Relaxed structures from a DFT study of one impact of a neutral 50 eV Ar atom on β-Si3N4(0001) with 6.0 NH2 and 6.0 NH per nm², after 4.0 exchanges per nm² of NH2 for F; incident along the normal, on a line that passes 1.43 Å from F 0.2 Å below the top and 1.64 Å from H 0.8 Å below the top

They can include metastable forms, forms that only their symmetry keeps from distorting, and reference structures, such as a clean host or a free molecule. Many lattices were held, and may come from another functional. Learned potentials proposed many of the starting structures, and made any amorphous part.

A slab after an impact (1 Ar, 6 F, 33 H, 63 N and 45 Si atoms), relaxed in r2SCAN with the first 60 atoms held:
148
Lattice="-6.5791 11.3953 0 -6.5791 -11.3953 0 0 0 23.3" pbc="T T F"
H -6.299 -6.236 2
H -8.83 -2.822 2
H -4.608 -2.337 2
H -2.251 0.976 2
H -6.299 1.361 2
H -11.187 1.461 2
H -8.83 4.775 2
H -4.608 5.26 2
H -6.299 8.957 2
H -7.236 -8.669 2.36
H -8.612 -5.731 2.36
H -3.89 -4.592 2.359
H -2.033 -1.933 2.36
H -7.236 -1.072 2.36
H -10.469 -0.794 2.359
H -8.612 1.866 2.36
H -3.89 3.005 2.359
H -7.236 6.525 2.36
N -6.782 -9.003 3.197
N -4.386 -7.597 3.197
Si -5.427 -6.218 3.197
N -8.549 -5.171 3.197
N -4.406 -4.818 3.197
Si -9.251 -3.586 3.197
Si -5.059 -1.591 3.197
N -6.782 -1.406 3.197
N -1.97 -1.372 3.197
N -10.985 -1.02 3.197
N -4.386 0 3.197
Si -2.672 0.213 3.197
Si -5.427 1.379 3.197
Si -11.638 2.207 3.197
N -8.549 2.426 3.197
N -4.406 2.779 3.197
Si -9.251 4.011 3.197
Si -5.059 6.006 3.197
N -6.782 6.191 3.197
N -4.386 7.597 3.197
Si -5.427 8.975 3.197
Si -7.731 -8.975 4.649
N -6.376 -6.19 4.649
Si -8.099 -6.006 4.649
Si -3.907 -4.011 4.649
N -2.193 -3.798 4.649
N -8.752 -2.778 4.649
N -4.609 -2.426 4.649
Si -1.52 -2.207 4.649
Si -7.731 -1.378 4.649
Si -10.487 -0.213 4.649
N -8.772 0 4.649
N -2.173 1.02 4.649
N -11.188 1.372 4.649
N -6.376 1.406 4.649
Si -8.099 1.591 4.649
Si -3.908 3.586 4.649
N -2.193 3.798 4.649
N -8.752 4.818 4.649
N -4.609 5.171 4.649
Si -7.731 6.218 4.649
N -6.376 9.003 4.649
Si -5.397 -6.252 6.098
N -8.534 -5.187 6.115
N -4.36 -4.866 6.067
N -10.964 -3.781 6.117
Si -9.239 -3.579 6.112
N -6.807 -1.417 6.089
N -1.942 -1.378 6.128
N -10.94 -1 6.099
Si -2.636 0.194 6.112
Si -5.463 1.447 6.055
Si -11.666 2.164 6.13
N -8.396 2.428 6.14
N -4.426 2.832 6.065
N -10.95 3.749 6.11
Si -9.213 3.968 6.109
Si -5.102 6.056 6.064
N -6.811 6.182 6.101
Si -5.417 9.026 6.124
N -6.849 -9.072 6.15
Si -5.13 -1.7 6.165
N -4.412 -0.028 6.345
Si -3.827 3.79 7.345
Si -3.85 -4.096 7.54
N -2.609 1.213 7.485
N -4.643 5.217 7.514
Si -7.877 -9.061 7.595
N -6.33 -6.231 7.57
Si -8.029 -5.959 7.597
N -8.729 -2.778 7.554
N -4.741 -2.606 7.579
Si -1.473 -2.203 7.649
Si -7.735 -1.354 7.576
Si -10.418 -0.22 7.61
N -8.679 0.063 7.585
N -11.186 1.342 7.563
N -6.078 1.443 7.622
Si -7.873 1.598 7.644
N -8.747 4.77 7.565
Si -7.73 6.179 7.592
N -6.33 9.036 7.592
N -8.78 -7.565 7.683
N -8.741 7.595 7.654
Si -4.371 0.74 8.15
N -6.848 -9.201 8.945
N -4.265 -5.041 8.889
N -6.659 -1.253 8.887
Si -5.383 -6.318 9.048
N -8.594 -5.126 8.952
Si -9.261 -3.557 9.015
N -1.9 -1.265 8.996
N -10.812 -1.078 8.98
Si -11.711 2.112 9.007
N -8.447 2.443 9.013
Si -9.269 3.925 8.997
N -6.712 6.139 8.962
Si -5.295 9.051 9.029
H -1.194 -0.526 9.084
N -10.978 3.664 9.124
Si -5.017 5.997 9.053
N -10.946 -3.816 9.156
Si -5.45 -2.399 9.174
H -3.667 -4.862 9.69
F -6.296 -3.664 9.711
H -7.057 -0.756 9.688
N -4.217 0.344 9.69
H -7.329 -9.262 9.842
H -8.204 -5.532 9.805
H -8.674 1.769 9.762
H -7.16 6.53 9.79
H -9.849 -0.518 9.986
Si -3.144 -0.87 10.155
N -4.565 4.84 10.231
F -8.732 -2.827 10.316
N -4.208 -2.234 10.307
F -8.86 4.805 10.281
F -6.26 9.026 10.31
F -11.403 1.37 10.374
N -6.341 -6.277 10.479
F -9.088 -0.023 10.509
H -5.29 4.309 10.701
H -3.732 4.924 10.799
H -6.422 -5.371 10.929
H -4.195 -2.828 11.127
H -6.114 -6.992 11.163
N -2.267 -0.48 11.566
H -1.419 -0.982 11.799
Ar -6.565 1.549 12.163
H -2.714 -0.07 12.375
